{"formula": "Na3Mn2ZrTe6", "sg": "C2/m, monoclinic", "xc": "r2SCAN+rVV10", "net moment [μB/atom]": 0.8}
{"formula": "Co5Ni", "sg": "Cmmm, orthorhombic", "xc": "r2SCAN", "net moment [μB/atom]": 1.7}
{"formula": "AlMoO3", "sg": "P21/m, monoclinic", "xc": "r2SCAN+U", "net moment [μB/atom]": 0.0}
{"formula": "Rb3Li2ZnF9", "sg": "P-3m1, trigonal", "xc": "r2SCAN", "net moment [μB/atom]": 0.1}
{"formula": "Nb3Cr", "sg": "R-3m, rhombohedral", "xc": "r2SCAN", "net moment [μB/atom]": 0.0}
{"formula": "Cs3RuCl6", "sg": "C2/m, monoclinic", "xc": "r2SCAN+rVV10", "net moment [μB/atom]": 0.1}
{"formula": "K2EuF5", "sg": "Pnma, orthorhombic", "xc": "r2SCAN", "net moment [μB/atom]": 0.0}
{"formula": "K3PdSc2O6", "sg": "C2/m, monoclinic", "xc": "r2SCAN", "net moment [μB/atom]": 0.0}